{"formula": "H₂SO₄-aided aqueous reaction of water with the SiO₂ model cluster Si(OH)₂F-OSiH₃ that breaks the Si–O bond", "case": "3 further explicit waters, etchant at 1 mol/L, its parts already together, associative path", "xc": "ωB97M-V/SMD//B3LYP-D4", "remark": "this method missed its lab check; in ωB97M-V/SMD it lies below a neighboring minimum, so is no barrier from that side", "relative Gibbs energy of the third transition state (hydrogen transfer, 25 °C, separated reactants = 0) [kJ mol⁻¹]": 58.0}
{"formula": "combined attack of HF(aq) and H₃O⁺(aq) that cleaves the Si–N bond in silicon nitride modeled as the cluster SiF₃-NHSiH₃", "case": "3 further explicit waters, etchant at 1 mol/L, its parts already together, associative path", "xc": "ωB97M-V/C-PCM//B3LYP-D4", "remark": "this method missed its lab check; no saddle was found, so a constrained structure stands in for it", "Gibbs free energy of TS3 (Si-N bond cleavage) relative to the separated reactants at 25 °C [kJ mol⁻¹]": 6.4}
{"formula": "Si-O bond-breaking step in wet etching of SiO₂ (modeled by the Si(OSiH₃)₂F-OSiH₃ cluster) by liquid water", "case": "3 further explicit waters, in pure water, associative path", "xc": "r2SCAN-D4/SMD//B3LYP-D4", "remark": "this method missed its lab check; in ωB97M-V/SMD it lies below a neighboring minimum, so is no barrier from that side", "relative Gibbs energy of the third transition state (hydrogen transfer, 25 °C, separated reactants = 0) [kJ mol⁻¹]": 42.6}
{"formula": "reaction of Si(OSiH₃)₂F–OSiH₃ (model compound for SiO₂) with HF and the H₃O⁺ ion that cleaves the Si–O linkage in water", "case": "3 further explicit waters, etchant at 1 mol/L, its parts already together, associative path", "xc": "LC-ωPBE-D3(BJ)/SMD//B3LYP-D4", "remark": "this method missed its lab check; in ωB97M-V/SMD it lies below a neighboring minimum, so is no barrier from that side", "Gibbs free energy of TS3 (Si-O bond cleavage) relative to the separated reactants at 25 °C [kJ mol⁻¹]": 54.5}
{"formula": "Si nitride Si-N bond cleavage by HF₂⁻ (SiH(OH)₂-NHSiH₃ cluster, aqueous phase)", "case": "3 further explicit waters, etchant at 1 mol/L, associative path", "xc": "ωB97M-V/C-PCM//B3LYP-D4", "remark": "this method missed its lab check; in ωB97M-V/SMD it lies below a neighboring minimum, so is no barrier from that side", "Gibbs free energy of TS3 (Si-N bond cleavage) relative to the separated reactants at 25 °C [kJ mol⁻¹]": -8.5}
{"formula": "Si nitride Si-N bond cleavage by HF₂⁻ (Si(NHSiH₃)₂(NH₂)-NHSiH₃ cluster, aqueous phase)", "case": "3 further explicit waters, etchant at 1 mol/L, associative path", "xc": "ωB97M-V/SMD//B3LYP-D4", "remark": "this method missed its lab check; in ωB97M-V/SMD it lies below a neighboring minimum, so is no barrier from that side", "relative Gibbs energy of the third transition state (hydrogen transfer, 25 °C, separated reactants = 0) [kJ mol⁻¹]": 41.7}
{"formula": "the aqueous cleavage of the Si-N bond of Si(NHSiH3)3-NH2 (a cluster model of silicon nitride) by water (helped by H2SO4)", "case": "3 further explicit waters, etchant at 1 mol/L, its parts already together, associative path", "xc": "ωB97M-V/SMD//B3LYP-D4", "remark": "this method missed its lab check; in ωB97M-V/SMD it lies below a neighboring minimum, so is no barrier from that side", "relative Gibbs energy of the third transition state (hydrogen transfer, 25 °C, separated reactants = 0) [kJ mol⁻¹]": -12.4}
{"formula": "Si-N bond breaking in silicon nitride (modeled by the cluster SiF₃-N(SiH₃)₂) by H2O with assistance from F⁻ in aqueous solution", "case": "3 further explicit waters, etchant at 1 mol/L, associative path", "xc": "PBE0-D3(BJ)/SMD//B3LYP-D4", "remark": "this method missed its lab check; in ωB97M-V/SMD it lies below a neighboring minimum, so is no barrier from that side", "TS3 Gibbs energy vs. free reactants (2 H transfers, 25 °C) [kJ mol⁻¹]": 20.9, "ΔG‡ of TS5 measured from the separated reactants (H-transfer step, 25 °C) [kJ mol⁻¹]": 9.0, "Gibbs energy ΔG of transition state 6 (silicon–nitrogen bond cleavage) at 25 °C referenced to the reactants at infinite separation [kJ mol⁻¹]": 7.0}
{"formula": "aqueous-phase reaction of HF with Si(SiH₃)₂(OH)-SiH₃ (Si cluster model) that breaks the Si-Si bond", "case": "6 further explicit waters, etchant at 1 mol/L, associative path", "xc": "PBE0-D3(BJ)/SMD//B3LYP-D4", "remark": "this method missed its lab check; in ωB97M-V/SMD it lies below a neighboring minimum, so is no barrier from that side", "relative Gibbs energy of the third transition state (hydrogen transfer, 25 °C, separated reactants = 0) [kJ mol⁻¹]": 83.7}
{"formula": "aqueous-phase scission of the germanium–oxygen bond in Ge(OH)₃-OGeH₃ (a molecular model for GeO₂) by H₂O₂ (whose oxygen–oxygen bond stays intact)", "case": "3 further explicit waters, etchant at 1 mol/L, associative path", "xc": "r2SCAN-D4/SMD//B3LYP-D4", "remark": "this method missed its lab check; in ωB97M-V/SMD it lies below a neighboring minimum, so is no barrier from that side", "relative Gibbs energy of the third transition state (hydrogen transfer, 25 °C, separated reactants = 0) [kJ mol⁻¹]": 32.9}
{"formula": "aqueous cleavage of the Si-N bond of Si(NH2)2(OH)-NHSiH3 (a cluster model of silicon nitride) by water (helped by NH4⁺)", "case": "3 further explicit waters, etchant at 1 mol/L, associative path", "xc": "r2SCAN-D4/SMD//B3LYP-D4", "remark": "this method missed its lab check; in ωB97M-V/SMD it lies below a neighboring minimum, so is no barrier from that side", "relative Gibbs energy of the third transition state (hydrogen transfer, 25 °C, separated reactants = 0) [kJ mol⁻¹]": -13.2}
{"formula": "aqueous cleavage of the Si-O bond of Si(OH)-O at a corner of the prism Si6O9, on the edge between its two triangles, whose other corners bear H (a cluster model of SiO2) by acid hydrolysis with H3O⁺", "case": "3 further explicit waters, etchant at 1 mol/L, associative path", "xc": "r2SCAN-D4/SMD//B3LYP-D4", "remark": "this method missed its lab check; in ωB97M-V/SMD it lies below a neighboring minimum, so is no barrier from that side; probably too high, as the hydronium must stay beside the bond", "ΔG(TS3, Si–O cleavage + H transfer) vs. separated reactants at 25 °C [kJ mol⁻¹]": 96.9}
{"formula": "aqueous cleavage of the Si-Si bond of Si(AsH2)(SiH3)(OH)-SiH3 (a cluster model of silicon with arsenic) by HF2⁻", "case": "3 further explicit waters, etchant at 1 mol/L, associative path", "xc": "PBE0-D3(BJ)/SMD//B3LYP-D4", "remark": "this method missed its lab check; in ωB97M-V/SMD it lies below a neighboring minimum, so is no barrier from that side", "TS3 Gibbs energy vs. free reactants (3 H transfers, 25 °C) [kJ mol⁻¹]": 59.8}
{"formula": "Si nitride Si-N bond cleavage by HF₂⁻ (Si(NH₂)F₂-NHSiH₃ cluster, aqueous phase)", "case": "3 further explicit waters, etchant at 1 mol/L, associative path", "xc": "PBE0-D3(BJ)/SMD//B3LYP-D4", "remark": "this method missed its lab check; no saddle was found, so a constrained structure stands in for it", "Gibbs free energy of TS3 (Si-N bond cleavage) relative to the separated reactants at 25 °C [kJ mol⁻¹]": 23.2}
{"formula": "the aqueous cleavage of the Si-O bond of Si(OH)F2-OSiH3 (a cluster model of SiO2) by acid hydrolysis with H3O⁺", "case": "3 further explicit waters, etchant at 1 mol/L, associative path", "xc": "DLPNO-CCSD(T)/CBS//B3LYP-D4 plus ωB97M-V/SMD solvation", "remark": "this method missed its lab check; in ωB97M-V/SMD it lies below a neighboring minimum, so is no barrier from that side; probably too high, as the hydronium must stay beside the bond", "relative Gibbs energy of the third transition state (hydrogen transfer, 25 °C, separated reactants = 0) [kJ mol⁻¹]": 78.0}
{"formula": "aqueous-phase scission of the gallium–phosphorus bond in Ga(OH)₂(H₂O)-PH₂ (a molecular model for GaP) by HF", "case": "3 further explicit waters, etchant at 1 mol/L, a path on which the metal first binds the new group", "xc": "r2SCAN-D4/SMD//B3LYP-D4", "remark": "this method missed its lab check; in ωB97M-V/SMD it lies below a neighboring minimum, so is no barrier from that side; includes the metal's uptake of water; the metal may hold too few waters", "Gibbs free energy of TS3 (Ga-P bond cleavage) relative to the separated reactants at 25 °C [kJ mol⁻¹]": -20.9}
{"formula": "the aqueous cleavage of the Si-O bond of Si(OSiH3)2Cl-OSiH3 (a cluster model of SiO2) by water", "case": "3 further explicit waters, in pure water, associative path", "xc": "PBE0-D3(BJ)/SMD//B3LYP-D4", "remark": "this method missed its lab check; in ωB97M-V/SMD it lies below a neighboring minimum, so is no barrier from that side", "relative Gibbs energy of the third transition state (hydrogen transfer, 25 °C, separated reactants = 0) [kJ mol⁻¹]": 55.6}
{"formula": "SiF-Si + HF₂⁻ reaction in water (Si–Si cleavage below the dimer, H-capped Si9 cluster of Si(100))", "case": "3 further explicit waters, etchant at 1 mol/L, associative path", "xc": "r2SCAN-D4/SMD//B3LYP-D4", "remark": "this method missed its lab check; no saddle was found, so a constrained structure stands in for it", "TS3 free energy relative to the reactants at infinite separation (Si-F bond-forming step with H transfer, T = 25 °C) [kJ mol⁻¹]": 70.0}
{"formula": "the aqueous cleavage of the Si-N bond of SiF3-NH2 (a cluster model of silicon nitride) by acid hydrolysis with H3O⁺", "case": "3 further explicit waters, etchant at 1 mol/L, associative path", "xc": "DLPNO-CCSD(T)/CBS//B3LYP-D4 plus ωB97M-V/SMD solvation", "remark": "this method missed its lab check; a structure keeps a stray imaginary mode; probably too high, as the hydronium must stay beside the bond", "relative Gibbs energy of the third transition state (hydrogen transfer, 25 °C, separated reactants = 0) [kJ mol⁻¹]": -9.1}
{"formula": "the aqueous cleavage of the Si-N bond of Si(NH2)2F-N(SiH3)2 (a cluster model of silicon nitride) by acid hydrolysis with H3O⁺", "case": "3 further explicit waters, etchant at 1 mol/L, associative path", "xc": "ωB97M-V/C-PCM//B3LYP-D4", "remark": "this method missed its lab check; in ωB97M-V/SMD it lies below a neighboring minimum, so is no barrier from that side", "TS3 Gibbs energy vs. free reactants (2 H transfers, 25 °C) [kJ mol⁻¹]": 5.6}
{"formula": "aqueous cleavage of the In-O bond of In(OH)2(H2O)-OZn(OH)(H2O)2 (a cluster model of an oxide of In, Ga, Zn or Sn, such as IGZO or ITO) by HF with H3O⁺", "case": "3 further explicit waters, etchant at 1 mol/L, its parts already together, a path on which the metal first binds the new group", "xc": "ωB97M-V/C-PCM//B3LYP-D4", "remark": "this method missed its lab check; in ωB97M-V/SMD it lies below a neighboring minimum, so is no barrier from that side; includes the metal's uptake of water; the metal may hold too few waters; forms with a further bridge, which can be much lower, were left out", "Gibbs free energy of TS3 (In-O bond cleavage) relative to the separated reactants at 25 °C [kJ mol⁻¹]": -99.5}
{"formula": "aqueous-phase scission of the indium–antimony bond in InCl₂(H₂O)-SbH₂ (a molecular model for InSb) by HCl", "case": "3 further explicit waters, etchant at 1 mol/L, its parts already together, a path on which the metal first binds the new group", "xc": "ωB97M-V/C-PCM//B3LYP-D4", "remark": "this method missed its lab check; in ωB97M-V/SMD it lies below a neighboring minimum, so is no barrier from that side; includes the metal's uptake of water; the metal may hold too few waters", "Gibbs free energy of TS3 (In-Sb bond cleavage) relative to the separated reactants at 25 °C [kJ mol⁻¹]": 1.2}
{"formula": "Si nitride Si-N bond cleavage by HF₂⁻ (SiF₃-NHSiH₃ cluster, aqueous phase)", "case": "no further explicit waters, etchant at 1 mol/L, associative path", "xc": "DLPNO-CCSD(T)/CBS//B3LYP-D4 plus ωB97M-V/SMD solvation", "remark": "this method missed its lab check; no saddle was found, so a constrained structure stands in for it; with so few waters the separated reactants lie too high, so the etchant seems too reactive", "Gibbs free energy of TS3 (Si-N bond cleavage) relative to the separated reactants at 25 °C [kJ mol⁻¹]": -71.6}
{"formula": "aqueous etch step in which H2O, aided by the H₂PO₄⁻ ion, breaks the Si-O bond of the SiO₂ model cluster Si(OH)F₂-OSiH₃", "case": "3 further explicit waters, etchant at 1 mol/L, associative path", "xc": "LC-ωPBE-D3(BJ)/SMD//B3LYP-D4", "remark": "this method missed its lab check; in ωB97M-V/SMD it lies below a neighboring minimum, so is no barrier from that side", "relative Gibbs energy of the third transition state (hydrogen transfer, 25 °C, separated reactants = 0) [kJ mol⁻¹]": 26.9}